Computed values

CrO(OH) in Pmn21 by r2SCAN+U => mh* along b 3.3 m_e, hole mass parallel to the c-axis 4.4 m_e, effective hole mass parallel to a 5.6 m_e
Tl2TiF6 in P-3m1 by r²SCAN => m* of holes parallel to the (001) plane 1.6 m_e, hole mass parallel to the c-axis 2.9 m_e
C20H10ClFN2O in P-1 by r2SCAN+rVV10 => valence-band hole effective mass at an angle of 11° to a 4.1 m_e, hole effective mass at 11° from the normal to the ac plane 13 m_e
C4H7N3O in P21/c by r2SCAN+rVV10 => [101] hole mass 4.5 m_e, mh* along b 11 m_e, effective mass of holes at an angle of 13° to [10−1] 23 m_e
K2InBiO in P21/m by r2SCAN+rVV10 => mh* along b 0.092 m_e, valence-band hole effective mass at an angle of 5° to a 8.0 m_e
NaPmCr2O8 in I-4m2 by r²SCAN => m* of holes parallel to the (001) plane 4.2 m_e, hole mass parallel to the c-axis 10 m_e
Cs2Cu2GeBr6 in C2/m by r2SCAN+rVV10 => effective mass of holes at an angle of 13° to [10−1] 1.4 m_e, mh* along b 1.9 m_e, effective mass of holes at an angle of 21° to [101] 4.3 m_e
Tl2PrPmS4 in P2/m by r2SCAN+rVV10 => mh* (⊥ ab plane) 0.23 m_e, mh* along b 0.50 m_e, effective hole mass parallel to a 0.50 m_e